Computed values

MnPdRhS4 (Imma); DFT-r2SCAN; site moments (Mn): 3.22 μB; site moments (Pd): -0.28 μB; site moments (Rh): -0.06 μB
TlVPS5 (C2/m); DFT-r2SCAN; site moments (V): 1.05 μB
C26H24CoF2N8O10 (P-1); r2SCAN+rVV10; site moments (Co): 2.58 μB
Ni3RuPt (P-1); DFT-r2SCAN; site moments (Ru): 0.94 μB; site moments (Pt): 0.27 μB
La5YSn3 (P63/mcm); DFT-r2SCAN; site moments (Y): 0.63 μB; site moments (Sn): -0.08 μB
C12H20Ca2CuN6O22 (P-1); r2SCAN+rVV10; site moments (Cu): 0.68 μB
Y2Cu2Ga (Immm); DFT-r2SCAN; site moments (Y): 0.12 μB
LiGdP2S6 (P-1); DFT-r2SCAN; site moments (Gd): 6.98 μB
Fe6Pd12Pt (R-3); DFT-r2SCAN; site moments (Fe): 3.38 μB; site moments (Pt): 0.26 μB
SrSnVF6 (P-31c); r2SCAN+U; site moments (V): 2.28 μB
NiPd2F9 (P321); r2SCAN+U; site moments (Ni): 1.74 μB; site moments (Pd): -0.32 μB
Ti2Fe3Ga (P63/mmc); DFT-r2SCAN; site moments (Ti): -1.02 μB; site moments (Fe): 2.23 μB; site moments (Ga): -0.05 μB
CrMnFe (I4mm); DFT-r2SCAN; site moments (Cr): -2.33 μB; site moments (Mn): 3.27 μB; site moments (Fe): 2.80 μB
CaNbF6 (P-1); DFT-r2SCAN; site moments (Nb): 0.49 μB
NiCoCrO4 (P41); r2SCAN+U; site moments (Ni): -1.64 μB; site moments (Co): 0.04 μB; site moments (Cr): 2.41 μB
Tl2AlCr2Se6 (C2/m); DFT-r2SCAN; site moments (Al): 0.04 μB; site moments (Cr): 2.89 μB
EuAsO2Br (P21/m); DFT-r2SCAN; site moments (Eu): 6.72 μB
Gd5Pd2O12 (C2/m); DFT-r2SCAN; site moments (Pd): -0.09 μB
Li2PuBr6 (P-31c); r2SCAN+rVV10; site moments (Pu): 4.02 μB; site moments (Br): -0.04 μB
MnPuCl5 (C2/c); r2SCAN+U+rVV10; site moments (Mn): 4.35 μB; site moments (Pu): 4.73 μB
K2LiCu2Cl6 (C2/m); r2SCAN+rVV10; site moments (Cu): 0.33 μB
Fe2Ni8B (Immm); DFT-r2SCAN; site moments (Fe): 3.11 μB; site moments (B): -0.08 μB
Na3LiPu2S6 (C2/m); DFT-r2SCAN; site moments (Pu): 4.02 μB
Ta4Rh2N (Fd-3m); DFT-r2SCAN; site moments (Rh): 0.26 μB
MgCoMn3O8 (C2/m); r2SCAN+U; site moments (Co): -1.80 μB
BaPu2O4 (Fd-3m); DFT-r2SCAN; site moments (Pu): 4.40 μB; site moments (O): -0.04 μB
Zr4Fe3Rh (Pmmm); DFT-r2SCAN; site moments (Rh): 0.18 μB
BaMn2CmO6 (P4/mmm); r2SCAN+U; site moments (Mn): 3.10 μB; site moments (Cm): -6.64 μB
Hf2Co2Ga (Immm); DFT-r2SCAN; site moments (Hf): -0.08 μB; site moments (Co): 0.96 μB
Ce2RhSi3 (P6/mmm); DFT-r2SCAN; site moments (Rh): -0.06 μB
AgV2Br8 (C2/m); r2SCAN+U+rVV10; site moments (Ag): -0.05 μB; site moments (V): 1.54 μB
GdCoOs (Imma); DFT-r2SCAN; site moments (Gd): 7.25 μB; site moments (Co): -1.71 μB; site moments (Os): -0.42 μB